low-cristobalite SiO$_{2}$(101) (single-silanol coverage: 4.9 nm⁻²), band of the skeletal bend at SiH bonded to two N and O (mixed with the skeletal bend at N bonded to two C, Hf and Si; one mode per cell) at the reacting site after the step Hf-O-H* + SiH(NMe2)3 → Hf-O-SiH(NMe2)2* + HNMe2 (earlier: HfCl4 binds at O-H and loses Cl as HCl, then H2O replaces the grafted group's Cl with OH, releasing HCl (three times)), cell covering 1.6 square nanometres by rev-vdW-DF2 (remark: such values missed their lab check in r2SCAN+rVV10; the product may have lower forms) => ω$_{harm}$ 459 cm-1